NaW(O2)F5(0 1 0) slab [Fmm2, no. 42]
functional: r²SCAN+U+rVV10
surface energy σ: 0.12 J/m²

Ca2Al3O6 [I-43m, no. 217]
functional: r²SCAN, at 300 K with vibrations
mean atomic volume at T = 300 K (r²SCAN, lattice vibrations included): 16.64 Å^3/atom

Bi2SeS2 [R-3m, no. 166]
functional: r²SCAN
mean atomic volume: 28.4 Å^3/atom

Pb2MgMnS2Br4 [P2_1/c, no. 14]
functional: r²SCAN+U+rVV10
largest atom-resolved magnetic moment: 4.43 μB
magnetisation μ_0M: 0.00 T
ferromagnetic stabilization energy relative to the lowest competing magnetic order: -22.8 meV per magnetic atom